Computed values

Al2AsN(010) surface (Cm), 7.1 Å slab by PBEsol -> surface energy 0.56 J/m^2
Au3Zn (Pm-3m), (111) surface, 7.0 Å film by PBE (remark: doubtful: it includes the strain energy of another functional's geometry) -> surface energy 0.59 J/m^2